Computed values

At the PBEsol level, PtPdF5 [C2/c] (remark: doubtful: a missing or small moment may come from starting with too little spin, or none) shows a D(E) averaged from about 0.4 eV below to about 0.4 eV above EF of 0.461 states/eV per atom.

According to HISS, manganese on the chromium site (site 2 of 4) in Ta3WCr8 [P3m1] (site fraction 1/24) has a D(E) averaged from about 0.4 eV below to about 0.4 eV above EF of 0.530 states/eV per atom.

At the r²SCAN level, Si substituting for Al in CaScAu4Al2 [R-3m] (1 in 8) shows a D(E) averaged from about 0.4 eV below to about 0.4 eV above EF of 0.387 states/eV per atom.

According to LDA, Ta2NbMoC3 [R3m] has a D(E) averaged from about 0.4 eV below to about 0.4 eV above EF of 0.439 states/eV per atom.

At the r²SCAN level, Y substituting for W in WP2 [C2/m] (1 in 12) shows a D(E) averaged from about 0.4 eV below to about 0.4 eV above EF of 0.313 states/eV per atom.

At the HSE06 level, a neutral germanium self-interstitial in Y2Pt4Al3Ge [P-4m2] (30-site supercell) shows a D(E) averaged from about 0.4 eV below to about 0.4 eV above EF of 0.366 states/eV per atom.

According to PBEsol, LaPtGe3 [I4mm] has a D(E) averaged from about 0.4 eV below to about 0.4 eV above EF of 0.293 states/eV per atom.

According to HSE06, neutral aluminum on the ruthenium site in TiRuNiAl [F-43m] (32-site supercell) has a D(E) averaged from about 0.4 eV below to about 0.4 eV above EF of 0.510 states/eV per atom.

According to BLYP, a neutral indium-site vacancy (next to 3 Ag, 3 Au and 6 In) in Au5Ag4In3 [Cm] (36-site supercell) (remark: doubtful: a label or description may not fit the structure that was computed) has a D(E) averaged from about 0.4 eV below to about 0.4 eV above EF of 0.278 states/eV per atom.

At the r²SCAN+rVV10 level, MnPt4PdAs [P4/mmm] shows a D(E) averaged from about 0.4 eV below to about 0.4 eV above EF of 0.369 states/eV per atom, a spin polarization ratio near the Fermi energy of 23.84 % and a largest atomic spin magnetic moment of 4.261 μ_B.

At the r²SCAN-L level, Ru5Si3 [Pbam] shows a D(E) averaged from about 0.4 eV below to about 0.4 eV above EF of 0.787 states/eV per atom.

According to LDA, a neutral calcium-site vacancy in CaZnGe [P63/mmc] (24-site supercell) has a D(E) averaged from about 0.4 eV below to about 0.4 eV above EF of 0.388 states/eV per atom.

According to HSE06, Nb6Ru7 [R-3m] has a D(E) averaged from about 0.4 eV below to about 0.4 eV above EF of 0.926 states/eV per atom.

At the HSE06 level, Zr3TaN2 [Cmcm] shows a D(E) averaged from about 0.4 eV below to about 0.4 eV above EF of 0.340 states/eV per atom.

At the LAK level, hexagonal Nb5Ge3 shows a D(E) averaged from about 0.4 eV below to about 0.4 eV above EF of 0.638 states/eV per atom.

According to PBEsol, TiMnRuSn [F-43m] has a D(E) averaged from about 0.4 eV below to about 0.4 eV above EF of 0.801 states/eV per atom, a spin polarization ratio near the Fermi energy of -71.59 % and a largest atomic spin magnetic moment of 1.103 μ_B.

At the r²SCAN+D3(BJ) level, indium on the tin site in HfTaSn2S8 [C2/m] (site fraction 1/4) shows a D(E) averaged from about 0.4 eV below to about 0.4 eV above EF of 0.317 states/eV per atom.

According to r²SCAN+D3(BJ), silicon on the arsenic site in ZrPt5As [P4/mmm] (site fraction 1/4) has a D(E) averaged from about 0.4 eV below to about 0.4 eV above EF of 0.366 states/eV per atom.

At the PBEsol level, Ca2RhIn8 [P4/mmm] shows a D(E) averaged from about 0.4 eV below to about 0.4 eV above EF of 0.412 states/eV per atom.

At the r²SCAN+D3(BJ)-ATM level, Cu3Al [Pmmn] shows a D(E) averaged from about 0.4 eV below to about 0.4 eV above EF of 0.287 states/eV per atom.

According to r²SCAN, indium on the vanadium site in CV2 [P-3m1] (site fraction 1/18) has a D(E) averaged from about 0.4 eV below to about 0.4 eV above EF of 0.534 states/eV per atom.

According to MS-B86bl, Zn substituting for Ni in NiAlGe [F-43m] (1 in 8) has a D(E) averaged from about 0.4 eV below to about 0.4 eV above EF of 0.278 states/eV per atom.

At the HSE06 level, a neutral aluminum-site vacancy in LaZnAl [Pnma] (24-site supercell) shows a D(E) averaged from about 0.4 eV below to about 0.4 eV above EF of 0.475 states/eV per atom.

At the rVV10 level, a neutral tellurium-site vacancy (site 3 of 3) in Hf2NbS3Te3 [P3m1] (36-site supercell) shows a D(E) averaged from about 0.4 eV below to about 0.4 eV above EF of 0.525 states/eV per atom.

At the r²SCAN+rVV10 level, neutral indium on the yttrium site (site 2 of 2) in YIn3 [C2/m] (36-site supercell) shows a D(E) averaged from about 0.4 eV below to about 0.4 eV above EF of 0.391 states/eV per atom.

At the r²SCAN level, V6MnCo [P4/mmm] shows a D(E) averaged from about 0.4 eV below to about 0.4 eV above EF of 0.828 states/eV per atom.

At the PBEsol level, ZrNbMoN3 [P-3m1] shows a D(E) averaged from about 0.4 eV below to about 0.4 eV above EF of 0.401 states/eV per atom.

At the r²SCAN level, Mg2NiAg [P4/mmm] shows a D(E) averaged from about 0.4 eV below to about 0.4 eV above EF of 0.403 states/eV per atom.

At the r²SCAN level, bismuth on the germanium site (3-fold site) in La3Co2Ge4 [C2/m] (site fraction 1/12) shows a D(E) averaged from about 0.4 eV below to about 0.4 eV above EF of 0.648 states/eV per atom.

At the r²SCAN+rVV10 level, a neutral tantalum-site vacancy (next to 12 Co, 2 Nb and 2 Ta) in TiTa2NbCo8 [Pmm2] (24-site supercell) shows a D(E) averaged from about 0.4 eV below to about 0.4 eV above EF of 1.136 states/eV per atom, a spin polarization ratio near the Fermi energy of -15.24 %, a total magnetic moment per cell of 20.2 μ_B and a largest atomic spin magnetic moment of 1.585 μ_B.

According to HSE06, CoIn6 [P4/mmm] has a D(E) averaged from about 0.4 eV below to about 0.4 eV above EF of 0.499 states/eV per atom.

According to r²SCAN, Si4C3Ge [Amm2] has a D(E) averaged from about 0.4 eV below to about 0.4 eV above EF of 0.098 states/eV per atom.